Simulation summary

At the r²SCAN level, Co3 Ge1 Mn4 in P-6m2, no. 187 shows a bulk modulus of 92 GPa. At the r2SCAN+U+rVV10 level, Cl24 Mo5 Ni3 in P-31m, no. 162 shows a bulk modulus of 16 GPa.